We ran r2SCAN+U on CuRuO2 in P21/m and found that its K0 is 162 GPa. When hexagonal TlScSe2 in P63/mmc is calculated with r2SCAN+rVV10, the K0 is 50 GPa.